First-principles data

crystal & space group & case & theory & electron affinity [eV] \\
\hline
ZnIn2SnSb4 & I-42m & (100) surface, 16.0 Å film & r2SCAN & 4.59 \\
SnGe5 & P21/m & (010) surface, 8.2 Å film, hydrogen-capped & r2SCAN & 3.44 \\
In2Al2PSb3 & Cm & (010) surface, 6.6 Å film & LDA & 4.84 \\
Sc2Te3 & P21/m & (010) surface, 8.1 Å film & LDA & 4.67 \\